DFT results

Cd2K2SSeTe [Cm, no. 8], under biaxial strain of -1.5% in the (001) plane
functional: PBEsol
V/N: 30.3 A^3/atom

YRhC [P42/mmc], on the lattice of YCoC
functional: PBEsol+SOC
mean density of states in a window of roughly ±0.2 eV centred on EF: 0.483 states/eV per atom

BiP2Sc3 [P63/mmc, no. 194], -1.5% [0001] uniaxial strain
functional: PET-OMat-S (machine-learned potential)
V/N: 21.1 A^3/atom

Eu2O2Se [P-3m1, no. 164]
functional: PBEsol+SOC
net spin moment: 2.39 μ_B/atom

MoNi2Ru3 [Amm2, no. 38], +2% [100] uniaxial strain
functional: r2SCAN
longest Mo–neighbour distance in the first coordination sphere: 2.726 angstrom
average Poisson strain: -0.502 %

AlFe5 [C2/m, no. 12], in the ferromagnetic phase
functional: PBEsol
lattice parameter along the a axis: 8.888 angstrom
b-axis lattice constant: 2.841 angstrom
c-axis length: 5.663 angstrom
volumetric mass density: 7.503 g/cm3
mean nearest-neighbour distance: 2.412 angstrom
cell angle beta (conventional cell): 108.6 °

Cs2O4U [Cmmm, no. 65], +1% [100] uniaxial strain
functional: PBEsol+U
V/N: 26.3 A^3/atom

CCrN4Ti4 [I4mm, no. 107]
functional: r2SCAN
net spin moment: 0.25 μ_B/atom

CuIn4GaO8 [F-43m]
functional: MACE-MPA-0 (machine-learned potential)
bulk modulus B0: 122 GPa

Ca6LiN3Na2Se3 [C2/m, no. 12]
functional: r2SCAN
V/N: 19.9 A^3/atom

BaSnCuSe3 [P21/m]
functional: PET-OMat-S (machine-learned potential)
formation energy: -0.86 eV atom⁻¹

HfVSe4 [P21/m], no spin
functional: LDA
theoretical energy gap: 0.00 eV

m-O2Zr, [010]–[100] shear strain: +3%
functional: LDA
electron band mass: 1.64 m_e

Hg4MgS3Te2 [R3m, no. 160]
functional: PBEsol
V/N: 28.7 A^3/atom

Ga3In5S8 [Pm, no. 6]
functional: PBEsol
remark: doubtful
electron band mass: 0.26 m_e

AlNaO4Si [I-4, no. 82], keeping the AgAlSiO4 lattice
functional: SevenNet-0+D3(BJ) (machine-learned potential)
isotropic shear modulus μ (Hill approximation): 33.32 GPa
VRH Young's modulus: 82.95 GPa
C11: 101.0 GPa
C12: 19.67 GPa
C13: 40.26 GPa
C33: 84.95 GPa
experiment: unstrained AlNaO4Si (nepheline, P63): shear modulus 31.2 GPa (natural mineral, Vishnevya Mts), Young's modulus 70.1 GPa (natural mineral, Southeast Tuva)

GaSiSnY [P4/mmm, no. 123]
functional: HISS+SOC
V/N: 20.8 A^3/atom

Rb2BaIrO4 [P-4m2]
functional: HSE06
maximum atom-resolved spin moment: 1.738 μB

Tl3SeO4F [I4/mcm]
functional: HSE06
theoretical energy gap: 4.26 eV

HfS8Sn2V [P3m1, no. 156]
functional: r2SCAN+D3(BJ)
V/N: 21.4 A^3/atom

Al2SSeTe [Cm, no. 8]
functional: vdW-DF2
remark: without LO-TO splitting
highest optical phonon frequency at Γ: 382 cm⁻¹

CsCl-type MnV
functional: SCAN
theoretical energy gap: 0.00 eV

Mn4MoTi [F-43m, no. 216]
functional: PET-OMat-S (machine-learned potential)
isotropic shear modulus μ (Hill approximation): 61.06 GPa
VRH Young's modulus: 166.7 GPa
C11: 272.9 GPa
C12: 171.5 GPa
C44: 69.14 GPa
νH: 0.365

Co6Ga5Ge [Cmmm, no. 65], magnetic moments reversed on every other (001) plane
functional: PBEsol
mean density of states in a window of roughly ±0.4 eV centred on EF: 0.637 states/eV per atom
maximum atom-resolved spin moment: 0.391 μB
energy relative to the ferromagnetically initialized state: 6.79 meV per Co atom